DFT results

When the (010) surface plane of ordered Ge0.5Sn0.5O2 (Cmmm) (6.6 Å thick film) is calculated with HSE06@PBE, the computed Eg^dir is 2.976 eV.